Q: What does r2SCAN+rVV10 give for barium hexafluorogermanate (11-20) deposited on rhombohedral alumina(0001)?
A: The work per unit area to separate the interface into two free surfaces is 0.869 J m⁻², the smallest cross-interface atomic separation is 1.79 angstrom and the interfacial dipole energy is 1.26 eV.